DFT results

r²SCAN+U gives Rb5Pu2F12 (C2/m) a mean Bader charge (Rb) of 0.91 e, a mean Bader charge (Pu) of 2.58 e and a mean Bader charge (F) of -0.81 e.
r2SCAN meta-GGA predicts that Sb-121 Moessbauer spectrometry of Sr2LuSbO6 (R-3) has an isomer shift against InSb (Sb) of 8.52 mm/s, a quadrupole coupling (Sb) of -0.22 mm/s, a field gradient Vzz (Sb) of 0.51 ×10²¹ V/m² and a field gradient's asymmetry (Sb) of 0.00.